According to HSEsol, CuTiO<sub>3</sub> [#2] has a high-frequency dielectric constant of 5.25, a lowest optical phonon frequency ω<sub>opt</sub>(Γ) of 131 1/cm, a highest phonon frequency at Γ with the non-analytical term correction of 855 1/cm, a static birefringence of 1.85 and an ω<sub>min</sub> of the polar optical modes of 135 1/cm.

According to r2SCANh, Zn2I5Cl [C2] has a high-frequency dielectric constant of 4.04, a lowest optical phonon frequency ω<sub>opt</sub>(Γ) of 34 1/cm and a highest phonon frequency at Γ with the non-analytical term correction of 285 1/cm.

According to PBE0, RbZnTiOF5 [Imma] has a high-frequency dielectric constant of 2.58, a lowest optical phonon frequency ω<sub>opt</sub>(Γ) of -276 1/cm and a highest phonon frequency at Γ with the non-analytical term correction of 897 1/cm.

According to r2SCANh, Y<sub>2</sub>O<sub>2</sub>Te [#139] has a high-frequency dielectric constant of 6.00, a lowest optical phonon frequency ω<sub>opt</sub>(Γ) of 67 1/cm and a highest phonon frequency at Γ with the non-analytical term correction of 575 1/cm.

At the HSE06+D3 level, monoclinic Sb₄O₂TeSeS₂ [Cm] shows a high-frequency dielectric constant of 10.89, a lowest optical phonon frequency ω<sub>opt</sub>(Γ) of -30 1/cm, a highest phonon frequency at Γ with the non-analytical term correction of 641 1/cm and a birefringence in the layer plane of 0.627.

According to DFT-r2SCAN, KGaTe2 [I4/mcm] has a high-frequency dielectric constant of 6.88.

According to r2SCANh, ordered ZnZr<sub>0.25</sub>Ti<sub>0.75</sub>N<sub>2</sub> [#156] has a high-frequency dielectric constant of 8.90, a lowest optical phonon frequency ω<sub>opt</sub>(Γ) of -45 1/cm and a highest phonon frequency at Γ with the non-analytical term correction of 756 1/cm.

According to r2SCAN0, LaAsO<sub>4</sub> [#180] has a high-frequency dielectric constant of 2.72, a lowest optical phonon frequency ω<sub>opt</sub>(Γ) of 22 1/cm and a highest phonon frequency at Γ with the non-analytical term correction of 946 1/cm.